First-principles data

* O interstitial near where HfO2 meets the (0001) face of GaN, 0.3 Å into the GaN from interface 1, the Ga face, (0001), of GaN against HfO2, bonded to 1 Ga + 1 N at charge 0, bonded to 1 Ga + 2 Hf at charge -2: TASK (remark: one site in one model; shallow levels aren't counted; the defect moves or rebonds away from this site; its depth differs with its charge) stable charge state at the VBM of GaN 0.00 e, thermodynamically stable charge state at EF = E_CBM in GaN -2 e
* an O vacancy with added 2 H near the interface of SiO2 on the polar faces of GaN, 1.4 Å into the amorphous SiO2 from interface 2, the N face, (000-1), of GaN against SiO2: r2SCAN (remark: one site in one model; shallow levels aren't counted; the passivant doesn't stay bonded at the defect; a nearby site is lower; a lower state of another sort isn't counted; includes a wider rearrangement of the stack) stable charge state at the VBM of GaN 4 e, thermodynamically stable charge state at EF = E_CBM in GaN 0.00 e
* near-interface O vacancy in Al2SiO5/GaN(0001), depth 4.0 Å in a-Al2SiO5 from interface 1 (Ga-face GaN (0001) against Al2SiO5), site coordinated by 2 Al and 1 Si: HISS (remark: one site in one model; shallow levels aren't counted; a nearby site is lower; a lower state of another sort isn't counted; includes a wider rearrangement of the stack; a lower structure may be missing) stable charge state at the VBM of GaN 2 e, thermodynamically stable charge state at EF = E_CBM in GaN 0.00 e
* O interstitial near where Al2O3 meets the (0001) face of GaN, 3.8 Å into the amorphous Al2O3 from interface 1, the Ga face, (0001), of GaN against Al2O3, bonded to 2 Al + 1 Ga at charge 0, bonded to 2 Al + 1 Ga at charge -2: HSE06 (remark: one site in one model; shallow levels aren't counted; includes a wider rearrangement of the stack; the defect moves or rebonds away from this site) stable charge state at the VBM of GaN 0.00 e, thermodynamically stable charge state at EF = E_CBM in GaN -2 e
* an N vacancy near the interface of Si3N4 on the polar faces of GaN, 3.4 Å into the amorphous Si3N4 from interface 1, the Ga face, (0001), of GaN against Si3N4: TASK (remark: one site in one model; shallow levels aren't counted) stable charge state at the VBM of GaN 1 e, thermodynamically stable charge state at EF = E_CBM in GaN -1 e
* interstitial H near the interface of pseudomorphic Al0.5Ga0.5N on GaN(0001), 0.1 Å into the Al0.5Ga0.5N from interface 2, the N face, (000-1), of GaN against Al0.5Ga0.5N, bonded to 1 Ga + 1 N at charge +1, bonded to 2 Al + 1 Ga at charge -1: HISS (remark: one site in one model; shallow levels aren't counted) stable charge state at the VBM of GaN 1 e, thermodynamically stable charge state at EF = E_CBM in GaN -1 e
* a Ga vacancy with added H near the interface of pseudomorphic Al0.25Ga0.75N on GaN(0001), 4.2 Å into the Al0.25Ga0.75N from interface 1, the Ga face, (0001), of GaN against Al0.25Ga0.75N: HISS (remark: one site in one model; shallow levels aren't counted; the defect moves or rebonds away from this site; a broken-symmetry spin state) stable charge state at the VBM of GaN 4 e, thermodynamically stable charge state at EF = E_CBM in GaN -2 e